## bare TiN(100), reaction Mo(PhEt)2 → C16H19Mo* + H* (by C-H scission, on the surface's metal atoms; Mo(PhEt)2 = bis(ethylbenzene)molybdenum) at a full inhibitor layer of pyridine (bound by pyridine → C5H4N* + ½ H2; 4.5 per nm²), 1.78 nm² cell, gas at 10 Pa
transition-state theory on r²SCAN+rVV10 results
remark: not checked against measurements; its electronic state is in doubt; other bonds change too; the inhibitors move aside, over an unknown barrier; with estimated vibrations
activation energy of the reaction from the adsorbed state, from the local Arrhenius slope at 250 °C: 2.49 eV
log10(ν / s⁻¹) of the reaction out of the adsorbed state at 250 °C: 12.8
log10 of the forward rate constant from the adsorbed state (s⁻¹) at 250 °C: -11.2
log10 k_r (reverse reaction, k_r in s⁻¹) at 250 °C: -4.2

## clean Cu(111), reaction HfCl4 → HfCl3* + Cl* at a full inhibitor layer of butanethiol (bound by BuSH → C4H9S* + ½ H2; 6.1 per nm²), 1.48 nm² cell, gas at 10 Pa
transition-state theory on optB88-vdW//r²SCAN+rVV10 results
remark: not checked against measurements; a higher saddle may lie on the way; an inhibitor lifts off the surface, over an unknown barrier; includes a rearrangement of the surface; the inhibitors move aside, over an unknown barrier; with estimated vibrations
activation energy of the reaction from the adsorbed state, from the local Arrhenius slope at 250 °C: 2.18 eV
log10 of the forward rate constant from the adsorbed state (s⁻¹) at 250 °C: -8.2
log10 of the reactive uptake coefficient at 250 °C: -21.5

## amorphous SiO2 with 4.1 OH per nm², reaction O-H* + TiCl4 → O-TiCl3* + HCl at a full inhibitor layer of bis(dimethylamino)dimethylsilane (bound by SiMe2(NMe2)2 + H* → SiC4H12N* + C2H7N; 2.1 per nm²), 1.45 nm² cell, gas at 10 Pa
transition-state theory on r²SCAN+rVV10 results
remark: not checked against measurements; one patch of a glass that a learned potential made; the slab has a lower form; with estimated vibrations
activation energy of the reaction from the adsorbed state, from the local Arrhenius slope at 250 °C: 0.57 eV
log10(ν / s⁻¹) of the reaction out of the adsorbed state at 250 °C: 13.1
log10 of the forward rate constant from the adsorbed state (s⁻¹) at 250 °C: 7.6
log10 k_r (reverse reaction, k_r in s⁻¹) at 250 °C: 10.8
log10 of the reactive uptake coefficient at 250 °C: -3.5

## a-HfO2 with a surface OH coverage of 6.7 per nm², reaction O-H* + Hf(MeCp)2Me(OMe) → O-Hf(MeCp)2(OMe)* + CH4 (Hf(MeCp)2Me(OMe) = methoxo(methyl)bis(methylcyclopentadienyl)hafnium) at a full inhibitor layer of (dimethylamino)trimethylsilane (bound by SiMe3(NMe2) + H* → SiC3H9* + C2H7N; 2.5 per nm²), less one molecule per cell,, 1.19 nm² cell, gas at 10 Pa
transition-state theory on rev-vdW-DF2//r²SCAN+rVV10 results
remark: not checked against measurements; a spectator ligand has slipped on or left its metal; an unconfirmed saddle; one patch of a glass that a learned potential made; with estimated vibrations
activation energy of the reaction from the adsorbed state, from the local Arrhenius slope at 250 °C: 1.47 eV
log10 of the forward rate constant from the adsorbed state (s⁻¹) at 250 °C: -3.6
log10 k_r (reverse reaction, k_r in s⁻¹) at 250 °C: -3.3
log10 of the reactive uptake coefficient at 250 °C: -14.3

## O-precovered Ru(0001) (θ = 0.25 ML, hcp hollows, 2×2 structure), reaction Ru(tmm)(CO)3 → Ru(tmm)(CO)2* + CO* (Ru(tmm)(CO)3 = tricarbonyl(trimethylenemethane)ruthenium), 1.01 nm² cell, gas at 10 Pa
transition-state theory on r²SCAN+rVV10 results
remark: this method missed its lab check on sticking probabilities
activation energy of the reaction from the adsorbed state, from the local Arrhenius slope at 250 °C: 0.57 eV
log10(ν / s⁻¹) of the reaction out of the adsorbed state at 250 °C: 13.1
log10 of the forward rate constant from the adsorbed state (s⁻¹) at 250 °C: 7.6
log10 k_r (reverse reaction, k_r in s⁻¹) at 250 °C: 6.5
log10 of the site-normalized forward reaction rate in s⁻¹ at 250 °C, treating the reaction as irreversible: 4.2

## a-Ta2O5 with a surface OH coverage of 4.7 per nm², reaction O-H* + MoO2(acac)2 → O-MoO2(acac)* + Hacac (MoO2(acac)2 = bis(acetylacetonato)dioxomolybdenum), 1.27 nm² cell, gas at 10 Pa
transition-state theory on rev-vdW-DF2//r²SCAN+rVV10 results
remark: this method missed its lab check on sticking probabilities; a higher saddle may lie on the way; a lower path may exist; one patch of a glass that a learned potential made; the slab has a lower form
activation energy of the reaction from the adsorbed state, from the local Arrhenius slope at 250 °C: 0.17 eV
log10 of the forward rate constant from the adsorbed state (s⁻¹) at 250 °C: 11.1
log10 k_r (reverse reaction, k_r in s⁻¹) at 250 °C: 9.3
log10 of the reactive uptake coefficient at 250 °C: 0.0

## clean W(110), reaction pyrrole → C4H4N* + H* (by C-H scission), 1.13 nm² cell, gas at 10 Pa
transition-state theory on optB88-vdW//r²SCAN+rVV10 results
remark: r2SCAN+rVV10 missed its lab check on sticking probabilities
activation energy of the reaction from the adsorbed state, from the local Arrhenius slope at 250 °C: 0.80 eV
log10 of the forward rate constant from the adsorbed state (s⁻¹) at 250 °C: 6.0
log10 k_r (reverse reaction, k_r in s⁻¹) at 250 °C: 2.6
log10 of the reactive uptake coefficient at 250 °C: 0.0

## clean Mo(110), reaction Hf(OiPr)4 → C12H27HfO4* + H* (by C-H scission; Hf(OiPr)4 = tetraisopropoxohafnium), 1.54 nm² cell, gas at 10 Pa
transition-state theory on rev-vdW-DF2//r²SCAN+rVV10 results
remark: this method missed its lab check on sticking probabilities; with estimated vibrations
activation energy of the reaction from the adsorbed state, from the local Arrhenius slope at 250 °C: 0.45 eV
log10 of the forward rate constant from the adsorbed state (s⁻¹) at 250 °C: 8.3
log10 k_r (reverse reaction, k_r in s⁻¹) at 250 °C: 1.2
log10 of the reactive uptake coefficient at 250 °C: 0.0

## a-Al2O3 with a surface OH coverage of 7.2 per nm², reaction [C6H13S]* + MoCl5 → Cl* + [C6H13S]MoCl4 at a full inhibitor layer of hexanethiol (bound by HexSH + OH* → C6H13S* + H2O; 4.5 per nm²), less one molecule per cell,, 1.11 nm² cell, gas at 10 Pa
transition-state theory on rev-vdW-DF2//r²SCAN+rVV10 results
remark: not checked against measurements; a higher saddle may lie on the way; from a constrained structure, not a true saddle; one patch of a glass that a learned potential made; the products lie above the transition state; the slab has a lower form; the top may be a constrained point on the way into the layer; with estimated vibrations
activation energy of the reaction from the adsorbed state, from the local Arrhenius slope at 400 °C: 0.12 eV
log10 of the forward rate constant from the adsorbed state (s⁻¹) at 400 °C: 9.4
log10 of the reactive uptake coefficient at 400 °C: -2.9

## hydroxylated monoclinic ZrO2(-111), with 4.5 bridging OH per nm², reaction O-H* + HfCl4 → O-HfCl3* + HCl at a full inhibitor layer of ethanol (bound by EtOH + OH* → C2H5O* + H2O; 4.5 per nm²), less one molecule per cell,, 1.33 nm² cell, gas at 10 Pa
transition-state theory on ωB97M-V//r²SCAN+rVV10 results
remark: not checked against measurements; from a constrained structure, not a true saddle; the true top may be higher; with estimated vibrations
activation energy of the reaction from the adsorbed state, from the local Arrhenius slope at 250 °C: 0.93 eV
log10 of the forward rate constant from the adsorbed state (s⁻¹) at 250 °C: 4.2
log10 of the reactive uptake coefficient at 250 °C: 0.0

## a-Si3N4 surface bearing 4.3 NH2 groups and 4.3 NH groups per nm², reaction N-H* + Si2H6 → N-SiH3* + SiH4, 1.16 nm² cell, gas at 10 Pa
transition-state theory on rev-vdW-DF2//r²SCAN+rVV10 results
remark: this method missed its lab check on sticking probabilities; a lower path may exist; its edge-sharing tetrahedra may be unusually reactive; one patch of a glass that a learned potential made; the slab has a lower form; with estimated vibrations
activation energy of the reaction from the adsorbed state, from the local Arrhenius slope at 250 °C: 1.27 eV
log10 of the forward rate constant from the adsorbed state (s⁻¹) at 250 °C: 0.5
log10 k_r (reverse reaction, k_r in s⁻¹) at 250 °C: -4.2
log10 of the reactive uptake coefficient at 250 °C: -12.1